Computed values

Formula	Case	Theory	Remark	Result
bare (110) face of tungsten	tetrakis(dimethylamido)hafnium adsorbed on a full inhibitor layer of butanethiol (bound by BuSH → C4H9* + S* + ½ H2; 2.7 per nm²), in-plane cell area 1.48 nm², pressure of the gas 10 Pa	transition-state theory on r²SCAN+rVV10	not checked against measurements; with estimated vibrations	log₁₀ of the equilibrium fractional surface coverage of the undissociated molecule at 250 °C, reactions excluded -7.4
Si(100)-(2×1) surface with every surface dimer terminated by one H per atom	etch step (*Si)2(*SiH)GeH + H2O2(g) → (*Si)2GeH(OH) + *SiH(OH) (H2O2 breaking the Ge-Si dimer bond; Ge in place of the reacting Si atom), simulation cell with a 1.18 nm² cross-section parallel to the surface	r²SCAN+rVV10	-	ZPE correction to the adsorption energy before reaction 0.03 eV; ZPE(product) − ZPE(separated reactants) 0.06 eV